First-principles data

clean monoclinic ZrO$_2$($\bar{1}$11) slab, Si atom (bonded to 3 H and N, and to O of the surface) of intact adsorbed SiH3(NiPr2), coverage 0.75 × 10¹⁴ cm⁻² | r2SCAN on r2SCAN+rVV10 geometries | Bader charge on Si in the ground state 2.87 e | atoms-in-molecules (AIM) charge on Si with the core vacancy present and its charge counted 2.34 e | adsorbate Bader electron gain in the core-hole state (overstates charge transfer) 0.33
a free-standing (-111) film of 6 cation layers cut from monoclinic (P21/c) Hf0.5Zr0.5O2, Hf and Zr in alternate planes, bare, doped with 1 Be for Hf and 1 O vacancy per 44 Å² cell, dopants in the middle layers | one-shot HSE06 on r2SCAN+rVV10 orbitals and geometries (remark: not checked against measurements; the k-mesh can miss a band edge) | ionisation potential referenced to the higher of the two faces' vacuum levels 7.57 eV | ionisation energy I measured to the lower of the slab's two vacuum levels 7.24 eV | electron affinity (EA) at the higher-vacuum-level face 2.91 eV | electron affinity (E$_{vac}$ − E$_C$), lower-E$_{vac}$ surface 2.57 eV | theoretical band gap (counting any surface states) 4.67 eV
H elimination from cyclo[CH$_2$CHCHCHCHCH]* to give C$_6$H$_6$* and H* on the (100) facet of Ir | r2SCAN+rVV10//rev-vdW-DF2 (remark: not checked against measurements) | ΔE$_r$ (each adsorbed species calculated separately) -0.79 eV
InGaZnO$_4$ (amorphous, low density, 4.75 g/cm³), O atom (bonded to 2 Ga and 1 Zn; 2.76 Å from the defect) at an O vacancy holding one H (charge -1; as H on metal; the missing O was bonded to 2 In, 1 Ga and 1 Zn; nearest metals In at 1.7 Å, Ga at 2.0 Å, In at 2.4 Å, Zn at 2.7 Å and Zn at 3.4 Å) | LAK on r2SCAN geometries (remark: such values missed their lab check; a learned potential made the glass; it may ionize in a larger cell; metals trap two of the electrons, and in HSE06 such forms are almost never as stable as charge +1) | NQCC C_Q for ¹⁷O 4.77 MHz
trigonal yttrium oxyfluoride, substitutional Rh on the Y site (Rh$_{Y}$) | DD-RSH-CAM | ZPL (e⁻ capture at q = 0) 4.80 eV | structural relaxation energy after a defect of charge 0 captures an electron 2.09 eV | ⟨ħω⟩ (e⁻ capture, initial q = 0) 52 meV | classical ΔE$_b$ for nonradiative electron capture at charge 0 0.88 eV | peak photon energy emitted if electron capture by the 0 charge state is radiative 2.71 eV | emission FWHM at room temperature for electron capture in charge state 0 0.89 eV
reaction Rh(hfac)(CO)2(g) + 1/2 CH3OH(g) → Rh(s) + 1/2 Hhfac(g) + CF3CHO(g) + 1/4 C2H4(g) + 5/2 CO(g), Hhfac: hexafluoroacetylacetone (enol), hfac: hexafluoroacetylacetonate | r2SCAN+rVV10//rev-vdW-DF2 (remark: this method missed its lab check, putting depositions too far uphill) | electronic energy change of the reaction, ΔE 2.73 eV | free energy change of the reaction at 200 °C, 1 bar of each gas 0.40 eV | free energy change of the reaction at 300 °C, 1 bar of each gas -0.03 eV | free energy change of the reaction at 400 °C, 1 bar of each gas -0.46 eV
fluorine-on-oxygen substitutional defect in amorphous indium-gallium-zinc oxide (In:Ga:Zn molar ratio of 5:1:6), on the site of a host O formerly bound to In (1.99 Å), In (2.19 Å), In (2.20 Å) and In (2.24 Å) | DD-PBE0 (remark: a learned potential made the glass; not checked against measurements; one site in one model) | Fermi level, counted upwards from the conduction band minimum, at which the ion takes two electrons and parts into a neutral O vacancy and a distant ion (charge +1) -0.23 eV
amorphous 1:4:1 indium-gallium-zinc oxide, Zn atom (bonded to 4 O at 1.88 to 1.97 Å), non-defective cell, melt-quench realization 7 | HSE06 on r2SCAN geometries (remark: such values missed their lab check; a learned potential made the glass) | ⁶⁷Zn NMR quadrupolar coupling parameter C_Q 15.2 MHz
Mo3Al [Pm-3n], dissolved V, rich limits set by the pure elements or spontaneous vacancies, ignoring other compounds | optB86b-vdW on r2SCAN geometries (remark: the same calculation in r2SCAN missed its lab check; this route is in doubt) | equilibrium E$_a$ for Mo-vacancy-assisted diffusion from the ground-state site, Mo-rich 6.35 eV | equilibrium activation energy for diffusion by the Mo vacancy mechanism, relative to its most stable site (Al-rich limit) 6.05 eV
unsaturated bond on a Si atom bonded to three N atoms, close to the interface of Si$_3$N$_4$ on the polar faces of Al$_{0.25}$Ga$_{0.75}$N, 1.0 Å into the amorphous Si3N4 from interface 2, the N face, (000-1), of Al0.25Ga0.75N against Si3N4, total charge 0, reaction: Si-H + NH3 → Si-NH2 + H2 | r²SCAN (remark: one path at one site in one model; not checked against measurements) | barrier for the forward reaction 1.98 eV | energy of the transition state relative to the final state 1.22 eV | reaction energy ΔE$_r$ (E$_{FS}$ − E$_{IS}$) 0.76 eV
(101) surface of α-cristobalite SiO$_2$ with 4.9 Q³ silanols per nm², reaction O-Si(SiCl3)Cl2* + H2O → O-SiCl2(OH)* + SiHCl3 (co-reactant's ligand exchange; following O-H* + Si2Cl6 → O-Si(SiCl3)Cl2* + HCl; the grafted Si is bonded to one O of the surface; SiCl3 = trichlorosilyl), A$_{cell}$ = 1.63 nm² | HSE06-D3(BJ)//r2SCAN+rVV10 with a ωB97M-V cluster correction (remark: not checked against measurements) | initial-state adsorption energy ΔE$_{ads}$ (negative if energetically favourable) -0.68 eV
4H-SiC [P63mc], As on Si's site next to Cl on C's site, 4H polytype, charge -1, spin 1/2, on the hexagonal site of C and the hexagonal site of Si, about C1 symmetry, nucleus: Si with 4 C at 1.88 to 1.89 Å, 2.67 Å from the atom with the most spin | DD-PBE0 on HSE06 geometries (remark: the isotropic part lacks core polarization) | isotropic part of the ²⁹Si hyperfine tensor -27.4 MHz | ²⁹Si anisotropic HFCC A$_{aniso}$ (A∥ = A$_{iso}$ + 2A_aniso) -1.41 MHz